DFT results

Sr₈Au₂Sn [C2/m] by r2SCAN => gold 5d occupation number per atom 9.8, EF-referenced center of mass of the occupied Au 5d partial DOS -4.69 eV, tin 5s occupation number per atom 1.8, EF-referenced center of mass of the occupied Sn 5s partial DOS -6.85 eV, tin 5p occupation number per atom 4.4, EF-referenced center of mass of the occupied Sn 5p partial DOS -1.47 eV
Ni₃PtSi₄ [Pm] by r2SCAN => R(450 nm) 47 %, R(550 nm) 49 %, R(633 nm) 48 %, R(650 nm) 48 %
Co₂ZrGe₄O₁₂ [P4/nbm] by r2SCAN+U => energy above the hull (EAH) 0.0 meV atom⁻¹, mass per unit volume 5.22 g/cm3
CaLaRh₄In₂ [P-6m2] by r2SCAN => average Bader charge of Ca 1.39 e, average Bader charge of La 1.41 e, average Bader charge of Rh -0.84 e, average Bader charge of In 0.29 e
ScHf₄In₅ [P4/mmm] by r2SCAN => net magnetization 0.06 Bohr magnetons per atom
K3Ce2DySe6 [C2/m] by r2SCAN+rVV10 => ΔHf -2.03 eV/atom
Mg14ZnAl [Amm2] by r2SCAN => average Bader charge of Zn -2.92 e, average Bader charge of Al -3.16 e
CoSc₇I₁₂ [R-3] by r2SCAN+rVV10 => energy separation between the two highest valence bands 0.00 eV